Simulation summary

formula  functional  remark  result  experiment
interface of ZnTe with GaSb, strained to ZnTe (110)  HSE06+SOC  this method failed a lab check: barrier for electrons  conduction band offset of GaSb with respect to ZnTe -0.564 eV  the interface of GaSb with ZnTe: conduction band offset = 1.25 eV (ZnTe's edge is the higher, (110) face, crystalline ZnTe on GaSb(110), photoemission)
interface of Al₀.₂₅Ga₀.₇₅As₀.₃₇₅P₀.₆₂₅ with Al₀.₈₇₅Ga₀.₁₂₅As, strained to GaAs (001)  HSE06+SOC  -  conduction band offset of Al₀.₈₇₅Ga₀.₁₂₅As with respect to Al₀.₂₅Ga₀.₇₅As₀.₃₇₅P₀.₆₂₅ -0.00117 eV; valence band offset of Al₀.₂₅Ga₀.₇₅As₀.₃₇₅P₀.₆₂₅ with respect to Al₀.₈₇₅Ga₀.₁₂₅As 0.190 eV; calculated E_g(Al₀.₂₅Ga₀.₇₅As₀.₃₇₅P₀.₆₂₅) 1.78 eV; calculated E_g(Al₀.₈₇₅Ga₀.₁₂₅As) 1.96 eV  -
interface of Al₀.₈₁₂₅Ga₀.₁₈₇₅P with In₀.₁₂₅Al₀.₈₇₅P, strained to GaP (110)  HSE06+SOC  -  conduction band offset of In₀.₁₂₅Al₀.₈₇₅P with respect to Al₀.₈₁₂₅Ga₀.₁₈₇₅P -0.109 eV; valence band offset of Al₀.₈₁₂₅Ga₀.₁₈₇₅P with respect to In₀.₁₂₅Al₀.₈₇₅P -0.0735 eV; calculated E_g(Al₀.₈₁₂₅Ga₀.₁₈₇₅P) 2.20 eV; calculated E_g(In₀.₁₂₅Al₀.₈₇₅P) 2.01 eV  -
interface of Al₀.₅₆₂₅Ga₀.₄₃₇₅As₀.₈₁₂₅P₀.₁₈₇₅ with Al₀.₅Ga₀.₅As, strained to GaAs (001)  HSE06+SOC  -  conduction band offset of Al₀.₅Ga₀.₅As with respect to Al₀.₅₆₂₅Ga₀.₄₃₇₅As₀.₈₁₂₅P₀.₁₈₇₅ 0.138 eV; valence band offset of Al₀.₅₆₂₅Ga₀.₄₃₇₅As₀.₈₁₂₅P₀.₁₈₇₅ with respect to Al₀.₅Ga₀.₅As -0.102 eV; calculated E_g(Al₀.₅₆₂₅Ga₀.₄₃₇₅As₀.₈₁₂₅P₀.₁₈₇₅) 1.92 eV; calculated E_g(Al₀.₅Ga₀.₅As) 1.96 eV  -
interface of Al₀.₃₁₂₅Ga₀.₆₈₇₅As₀.₄₃₇₅P₀.₅₆₂₅ with Al₀.₅Ga₀.₅As₀.₈₁₂₅P₀.₁₈₇₅, strained to GaAs (001)  HSE06+SOC  -  conduction band offset of Al₀.₅Ga₀.₅As₀.₈₁₂₅P₀.₁₈₇₅ with respect to Al₀.₃₁₂₅Ga₀.₆₈₇₅As₀.₄₃₇₅P₀.₅₆₂₅ 0.0980 eV; valence band offset of Al₀.₃₁₂₅Ga₀.₆₈₇₅As₀.₄₃₇₅P₀.₅₆₂₅ with respect to Al₀.₅Ga₀.₅As₀.₈₁₂₅P₀.₁₈₇₅ -0.00294 eV; calculated E_g(Al₀.₃₁₂₅Ga₀.₆₈₇₅As₀.₄₃₇₅P₀.₅₆₂₅) 1.82 eV; calculated E_g(Al₀.₅Ga₀.₅As₀.₈₁₂₅P₀.₁₈₇₅) 1.91 eV  -
interface of β-Al₀.₂₅In₀.₂₅Ga₁.₅O₃ with β-Al₀.₅Ga₁.₅O₃, strained to β-Al₀.₅Ga₁.₅O₃ (010)  a dielectric-dependent hybrid+SOC  -  conduction band offset of β-Al₀.₅Ga₁.₅O₃ with respect to β-Al₀.₂₅In₀.₂₅Ga₁.₅O₃ 0.522 eV; calculated E_g(β-Al₀.₂₅In₀.₂₅Ga₁.₅O₃) 5.06 eV; calculated E_g(β-Al₀.₅Ga₁.₅O₃) 5.58 eV  -
interface of In₀.₆₂₅Al₀.₃₁₂₅Ga₀.₀₆₂₅As₀.₇₅P₀.₂₅ with In₀.₆₈₇₅Al₀.₃₁₂₅As₀.₆₂₅P₀.₃₇₅, strained to InP (001)  HSE06+SOC  -  conduction band offset of In₀.₆₈₇₅Al₀.₃₁₂₅As₀.₆₂₅P₀.₃₇₅ with respect to In₀.₆₂₅Al₀.₃₁₂₅Ga₀.₀₆₂₅As₀.₇₅P₀.₂₅ 0.0577 eV; valence band offset of In₀.₆₂₅Al₀.₃₁₂₅Ga₀.₀₆₂₅As₀.₇₅P₀.₂₅ with respect to In₀.₆₈₇₅Al₀.₃₁₂₅As₀.₆₂₅P₀.₃₇₅ 0.0597 eV; calculated E_g(In₀.₆₂₅Al₀.₃₁₂₅Ga₀.₀₆₂₅As₀.₇₅P₀.₂₅) 1.24 eV; calculated E_g(In₀.₆₈₇₅Al₀.₃₁₂₅As₀.₆₂₅P₀.₃₇₅) 1.36 eV  -
interface of Mg₀.₂₅Zn₀.₇₅O with ZnO, strained to ZnO (0001)  HSE06+SOC  -  conduction band offset of ZnO with respect to Mg₀.₂₅Zn₀.₇₅O -0.362 eV; calculated E_g(Mg₀.₂₅Zn₀.₇₅O) 3.04 eV; calculated E_g(ZnO) 2.47 eV  -
interface of In₀.₅Ga₀.₅As with In₀.₅Ga₀.₅As₀.₈₇₅Sb₀.₁₂₅, strained to InP (001)  HSE06+SOC  -  conduction band offset of In₀.₅Ga₀.₅As₀.₈₇₅Sb₀.₁₂₅ with respect to In₀.₅Ga₀.₅As -0.0206 eV; valence band offset of In₀.₅Ga₀.₅As with respect to In₀.₅Ga₀.₅As₀.₈₇₅Sb₀.₁₂₅ -0.173 eV; calculated E_g(In₀.₅Ga₀.₅As) 0.652 eV; calculated E_g(In₀.₅Ga₀.₅As₀.₈₇₅Sb₀.₁₂₅) 0.458 eV  -
interface of ZnSe₀.₄₃₇₅Te₀.₅₆₂₅ with CdS, strained to InP (001)  HSE06+SOC  -  conduction band offset of CdS with respect to ZnSe₀.₄₃₇₅Te₀.₅₆₂₅ -0.941 eV; valence band offset of ZnSe₀.₄₃₇₅Te₀.₅₆₂₅ with respect to CdS 1.14 eV; calculated E_g(ZnSe₀.₄₃₇₅Te₀.₅₆₂₅) 1.89 eV; calculated E_g(CdS) 2.09 eV  -
In0.4375Ga0.5625As0.875P0.125/Al0.9375Ga0.0625As0.25P0.75 on GaAs(001)  HSE06+SOC  -  conduction band offset of Al₀.₉₃₇₅Ga₀.₀₆₂₅As₀.₂₅P₀.₇₅ with respect to In₀.₄₃₇₅Ga₀.₅₆₂₅As₀.₈₇₅P₀.₁₂₅ 0.0856 eV; valence band offset of In₀.₄₃₇₅Ga₀.₅₆₂₅As₀.₈₇₅P₀.₁₂₅ with respect to Al₀.₉₃₇₅Ga₀.₀₆₂₅As₀.₂₅P₀.₇₅ 0.857 eV; calculated E_g(In₀.₄₃₇₅Ga₀.₅₆₂₅As₀.₈₇₅P₀.₁₂₅) 0.922 eV; calculated E_g(Al₀.₉₃₇₅Ga₀.₀₆₂₅As₀.₂₅P₀.₇₅) 1.86 eV  -
interface of GaAs₀.₇₅P₀.₂₅ with Al₀.₃₇₅Ga₀.₆₂₅As₀.₇₅P₀.₂₅, strained to In₀.₁₂₅Ga₀.₈₇₅P (110)  HSE06+SOC  -  conduction band offset of Al₀.₃₇₅Ga₀.₆₂₅As₀.₇₅P₀.₂₅ with respect to GaAs₀.₇₅P₀.₂₅ -0.191 eV; valence band offset of GaAs₀.₇₅P₀.₂₅ with respect to Al₀.₃₇₅Ga₀.₆₂₅As₀.₇₅P₀.₂₅ 0.214 eV; calculated E_g(GaAs₀.₇₅P₀.₂₅) 1.62 eV; calculated E_g(Al₀.₃₇₅Ga₀.₆₂₅As₀.₇₅P₀.₂₅) 1.64 eV  -
interface of InAs with AlSb, strained to GaSb (001)  HSE06+SOC  -  conduction band offset of AlSb with respect to InAs 1.39 eV; valence band offset of InAs with respect to AlSb -0.195 eV; calculated E_g(InAs) 0.263 eV; calculated E_g(AlSb) 1.46 eV  the interface of AlSb with InAs: conduction band offset = 1.36 eV (in size, 298 K), valence band offset = 0.13 eV (in size)
interface of Al₀.₂₅Ga₀.₇₅As with In₀.₁₈₇₅Ga₀.₈₁₂₅P, strained to In₀.₁₈₇₅Ga₀.₈₁₂₅P (001)  HSE06+SOC  -  conduction band offset of In₀.₁₈₇₅Ga₀.₈₁₂₅P with respect to Al₀.₂₅Ga₀.₇₅As 0.0153 eV; valence band offset of Al₀.₂₅Ga₀.₇₅As with respect to In₀.₁₈₇₅Ga₀.₈₁₂₅P 0.469 eV; calculated E_g(Al₀.₂₅Ga₀.₇₅As) 1.72 eV; calculated E_g(In₀.₁₈₇₅Ga₀.₈₁₂₅P) 2.20 eV  -
Al0.125Ga0.875As0.9375P0.0625/AlAs on GaAs(001)  HSE06+SOC  -  conduction band offset of AlAs with respect to Al₀.₁₂₅Ga₀.₈₇₅As₀.₉₃₇₅P₀.₀₆₂₅ -0.0116 eV; valence band offset of Al₀.₁₂₅Ga₀.₈₇₅As₀.₉₃₇₅P₀.₀₆₂₅ with respect to AlAs 0.492 eV; calculated E_g(Al₀.₁₂₅Ga₀.₈₇₅As₀.₉₃₇₅P₀.₀₆₂₅) 1.49 eV; calculated E_g(AlAs) 1.97 eV  -
InAs/Zn0.5Cd0.5S0.125Se0.4375Te0.4375 on InAs(110)  HSE06+SOC  this method failed a lab check: barrier for electrons  conduction band offset of Zn₀.₅Cd₀.₅S₀.₁₂₅Se₀.₄₃₇₅Te₀.₄₃₇₅ with respect to InAs 0.639 eV  -